Compound; Symmetry; Method; Result
orthorhombic ZrFeSi; No. 62; DFT-r2SCAN; "density 6.29 g/cc; signed distance to the hull of all other phases (positive above) -41 meV per atom; cohesion energy 5.71 eV atom⁻¹; density of states at the Fermi level 0.25 per eV per atom"
monoclinic BiMnF6; No. 4; r2SCAN+U+rVV10; "density 6.04 g/cc; signed distance to the hull of all other phases (positive above) 43 meV per atom"